orthorhombic yttrium monoaluminate (space group Imma) | r2SCAN | hole mass along the a-axis: 0.87 m_e | hole effective mass along the c axis: 3.0 m_e | hole effective mass along b: 3.0 m_e
orthorhombic YCoB2 (space group Pnma) | r2SCAN | hole effective mass along the c axis: 0.88 m_e | hole effective mass along b: 1.3 m_e | hole mass along the a-axis: 1.8 m_e